Simulation summary

Formula; System; Method; Closest Se···Hf contact distance among Hf atoms adjacent to Se or to its site before relaxation [Å]; Longitudinal spring constant between selenium and its nearest hafnium atom among the neighbors of its relaxed and initial positions [eV/Å²]; d(Se–Hf) for the 2nd closest Hf neighboring Se or its starting site [Å]; Se–Hf bond-stretching force constant k (2nd closest Hf among the neighbours of Se and of its original site) [eV/Å²]; Closest Se···O contact distance among O atoms adjacent to Se or to its site before relaxation [Å]; Longitudinal spring constant between selenium and its nearest oxygen atom among the neighbors of its relaxed and initial positions [eV/Å²]
baddeleyite-type hafnia; Se at the O position, 3-fold O site, charge state 0, Se displaced off the site; GGA-PBEsol; 2.45; 12.6; 2.45; 11.3; 2.65; 4.2